## amorphous Ga-Zn oxide (Ga:Zn = 5:1), O atom (bonded to 3 Ga; 3.81 Å from the defect) at interstitial H (charge -1; as a hydroxyl; nearest metals Ga at 2.4 Å, Ga at 2.5 Å, Ga at 2.5 Å, Ga at 2.6 Å and Zn at 2.6 Å)
LAK on r2SCAN geometries results
remark: such values missed their lab check; a learned potential made the glass; metals trap two of the electrons; includes a lasting rearrangement of the glass
electric quadrupole coupling constant C_Q of the O-17 nucleus: 4.87 MHz

## F-terminated amorphous HfO$_2$ (6.7 F nm⁻²), Hf atom (bonded to 4 Cl, and to 2 F of the surface) of intact adsorbed HfCl4, surface coverage 0.84 nm⁻²
r2SCAN on r2SCAN+rVV10 geometries results
remark: one small patch, and a learned potential made the glass; the surface is metastable, as it has a lower form; a bond of the surface opens
ground-state partial charge on Hf from Bader analysis: 2.50 e
Hf Bader charge (core-hole state, incl. hole charge): 2.54 e
Bader electrons gained by the adsorbate upon core-hole creation (overestimates the charge transfer): 0.19

## O grain-boundary diffusion in the (20$\bar{2}$1)[1$\bar{2}$10] symmetric tilt GB of HCP Ru
RPBE results
remark: the same calculation in r2SCAN missed its lab check
O interstitial migration barrier along [1$\bar{2}$10]: 0.89 eV
O interstitial migration barrier along [10$\bar{1}$$\bar{4}$]: 1.94 eV

## amorphous gallium zinc oxide with an atomic Ga:Zn ratio of 1:1, Ga atom (bonded to 4 O; 3.20 Å from the defect) at interstitial H (charge +1; as a hydroxyl; nearest metals Ga at 2.4 Å, Zn at 2.6 Å, Ga at 3.2 Å, Zn at 3.4 Å and Zn at 3.6 Å)
DFT (r2SCAN) results
remark: such values missed their lab check; a learned potential made the glass; includes a lasting rearrangement of the glass; the sign means little, as η is near 1
⁷¹Ga C_Q: -9.2 MHz
electric field gradient asymmetry parameter: 0.97

## amorphous InGaZnO4 (cooled at 3 K/ps), O atom (neighbours Ga at 1.91 Å (which has 5 O), In at 2.09 Å (6 O), Zn at 2.09 Å (5 O), In at 2.29 Å (6 O)), defect-free, quenched sample 5, 1 eV broadening, energy scale calibrated to ZnO's measured peak
r2SCAN with a full core hole results
remark: not checked against measurements; a learned potential made the glass
absolute height of the 1st of 3 peaks in the oxygen K-edge absorption spectrum: 0.92 Mb
O K-edge XAS intensity at the top of peak 2 of 3 (as a cross section): 0.96 Mb
O K-edge XANES peak cross-section (peak 3 of 3): 0.71 Mb

## cubic boron nitride (F$\bar{4}$3m), lattice N atom given an initial recoil energy, 32.6 eV transferred to an atom coordinated to 4 B, single event, 184 atoms per cell, 0 K, initial momentum along [-0.08 -1 -0.75], 33° off the direction to a bonded atom, N lying 2.5 Å downrange at a lateral offset of 0.4 Å
DFT (r2SCAN) results
remark: not checked against measurements
excess potential energy ΔE$_{pot}$ over the pristine lattice at the trajectory's highest-energy snapshot: 26.45 eV

## zinc-blende SiGe (F-43m), vacancy of Ge next to interstitial H, an ordered alloy, net spin 0 μB at charge -1 and 1 μB at charge -2
DD-r2SCAN results
remark: the same atoms are lower as another defect; the spin is unsure; such barriers missed their lab check, and real ones can be far lower
classical barrier to electron trapping by the defect in charge state -1, from configuration-coordinate curves: 0.00 eV
Marcus electron-capture barrier, q = -1: 0.00 eV
nonradiative hole capture barrier in the Marcus approximation, charge state -2 before capture: 0.92 eV

## bare Pd(111), C atom (in C2H5Al; bonded to 3 H and C) of reacted AlEt3 (split into C2H5Al (on Pd) and 2 × C2H5 (on Pd)), coverage 0.95 per nm²
r2SCAN on r2SCAN+rVV10 geometries results
remark: other products may be lower; a charge-transfer final state, so the main line may lie higher
C Bader charge (core-hole state, incl. hole charge): -1.10 e
Bader electrons gained by the adsorbate upon core-hole creation (overestimates the charge transfer): 0.56

## diamond cubic Si (Fd-3m), In on Si's site next to interstitial Cr, charge +1, spin 2, about Cs symmetry, nucleus: Si with 4 Si at 2.33 to 2.36 Å, 4.89 Å from the atom with the most spin
DD-PBE0 on HSE06 geometries results
site spin magnetisation (Voronoi-cell integration): 0.023 electrons

## SiO$_2$-covered 4H-SiC(1$\bar{1}$00), Si atom (bonded to 3 C at 1.83 to 1.88 Å and 1 Si at 2.25 Å; bonded to the added Si; 1.3 Å into the 4H-SiC from the interface) at Si on C's site (charge 0; 0.2 Å into the amorphous SiO2 from the interface) in a stack
r2SCAN ΔSCF on HSE06 geometries results
remark: atoms' shifts narrowly missed their lab check; one small model of the interface; the frozen core made Si's shifts 12% too large in test molecules
E$_B$(Si 2p) − ⟨E$_B$⟩(Si 2p inside defect-free 4H-SiC): -0.72 eV

## amorphous In2O3, O atom (neighbours In at 2.11 Å (which has 6 O), In at 2.11 Å (6 O), In at 2.27 Å (6 O), In at 2.64 Å (6 O)), defect-free, quenched sample 5, 1 eV broadening, energy scale calibrated to ZnO's measured peak
r2SCAN with half a core hole results
remark: not checked against measurements; a learned potential made the glass
absolute height of the 1st of 3 peaks in the oxygen K-edge absorption spectrum: 1.37 Mb
O K-edge XAS intensity at the top of peak 2 of 3 (as a cross section): 0.67 Mb
O K-edge XANES peak cross-section (peak 3 of 3): 0.89 Mb

## TaN (P-62m), Bi on N's site
DFT (r2SCAN) results
QTAIM atomic charge q(Bi): -0.74 e
local magnetic moment on Bi: 0 Bohr magnetons
V$_{rel}$: 24.7 Å^3
minimum Bi-Ta distance: 2.46 Å
minimum Bi-N distance: 2.84 Å